| formula | symmetry | system | theory | result |
|---|---|---|---|---|
| hafnium tin oxide HfSnO4 | P-4m2, no. 115 | same cell size and shape as HfTiO4 | DFT (PBEsol) | avg. NN distance rNN 2.011 Å; average of the 4 shortest interatomic distances from the Sn site 2.016 Å |
| tungsten molybdenum sulfide WMoS4 | - | isolated sheet, biaxially strained in plane by +1.5% | DFT (PBEsol) | avg. NN distance rNN 2.403 Å; thickness excluding van der Waals radii 3.093 Å; shortest Mo–neighbor distance in the first coordination shell 2.404 Å; largest Mo–ligand distance in the first coordination shell 2.410 Å |
| lanthanum cadmium molybdenum oxide La2CdMoO6 | R-3, no. 148 | ε_biax = -3% in the (0001) plane, all other strains zero | DFT (PBEsol) | avg. NN distance rNN 2.065 Å; shortest La–neighbor distance in the first coordination shell 2.296 Å; largest La–ligand distance in the first coordination shell 2.296 Å |
| indium gallium arsenide InGaAs2 | R3m, no. 160 | same cell size and shape as InGaSb2 | DFT (PBE) | avg. NN distance rNN 2.729 Å; average of the 4 shortest interatomic distances from the As site 2.787 Å |
| CoCuAl5 | Cm | +2.4% uniaxial strain along [010], other dimensions held | r2SCAN meta-GGA | avg. NN distance rNN 2.522 Å; shortest Al–neighbor distance in the first coordination shell 2.477 Å; largest Al–ligand distance in the first coordination shell 3.078 Å |
| CdI2-type palladium ditelluride | - | uniaxial strain ∥ [1-100]: +2%, transverse dimensions constant | DFT (PBEsol) | avg. NN distance rNN 2.705 Å; shortest Pd–neighbor distance in the first coordination shell 2.705 Å; largest Pd–ligand distance in the first coordination shell 2.711 Å |
| MnTe (manganese monotelluride) | P63/mmc, no. 194 | ε_biax = +1.5% in the (11-20) plane, all other strains zero | DFT (PBEsol) | avg. NN distance rNN 2.788 Å; shortest Mn–neighbor distance in the first coordination shell 2.788 Å; largest Mn–ligand distance in the first coordination shell 3.141 Å |
| HfTiSi4 | Amm2 | +2.4% uniaxial strain along [100], other dimensions held | DFT (PBEsol) | avg. NN distance rNN 2.550 Å; shortest Si–neighbor distance in the first coordination shell 2.427 Å; largest Si–ligand distance in the first coordination shell 2.782 Å |
| zirconium titanium nitride Zr3Ti2N5 | C2/m, no. 12 | under +2.25% shear between [001] and [010] | r2SCAN meta-GGA | avg. NN distance rNN 2.167 Å; shortest N–neighbor distance in the first coordination shell 2.129 Å; largest N–ligand distance in the first coordination shell 2.354 Å |
| GeBi4Te7 | P-3m1 | +6.75% shear strain between [1-100] and [0001] | rev-vdW-DF2 | avg. NN distance rNN 3.038 Å; shortest Ge–neighbor distance in the first coordination shell 2.961 Å; largest Ge–ligand distance in the first coordination shell 3.039 Å |
| ruthenium cobalt silicide RuCo3Si4 | R3, no. 146 | ε_biax = +2% in the (0001) plane, all other strains zero | DFT (PBE) | avg. NN distance rNN 2.337 Å; shortest Co–neighbor distance in the first coordination shell 2.314 Å; largest Co–ligand distance in the first coordination shell 2.850 Å |
| HfTiO4 | P21212 | +1.5% shear strain between [100] and [010] | DFT (PBEsol) | avg. NN distance rNN 1.951 Å; shortest O–neighbor distance in the first coordination shell 1.888 Å; largest O–ligand distance in the first coordination shell 2.170 Å |
| TiWNi3Al3 | R3m | +3.6% shear strain between [11-20] and [0001] | DFT (PBEsol) | avg. NN distance rNN 2.452 Å; shortest Al–neighbor distance in the first coordination shell 2.481 Å; largest Al–ligand distance in the first coordination shell 2.989 Å |
| NbW3S4Te4 | P3m1, no. 156 | ε_biax = +2.4% in the (0001) plane, all other strains zero | r²SCAN+D3(BJ) | avg. NN distance rNN 2.554 Å; shortest W–neighbor distance in the first coordination shell 2.456 Å; largest W–ligand distance in the first coordination shell 2.730 Å |
| magnesium zinc oxide MgZn3O4 | P3m1, no. 156 | ε_biax = +1% in the (0001) plane, all other strains zero | DFT (PBE) | avg. NN distance rNN 2.013 Å; shortest Mg–neighbor distance in the first coordination shell 2.001 Å; largest Mg–ligand distance in the first coordination shell 2.012 Å |
| aluminum indium gallium oxide AlInGa2O6 | P-3m1, no. 164 | ε_biax = +1.5% in the (10-10) plane, all other strains zero | DFT (PBE) | avg. NN distance rNN 1.999 Å; shortest Ga–neighbor distance in the first coordination shell 1.885 Å; largest Ga–ligand distance in the first coordination shell 2.050 Å |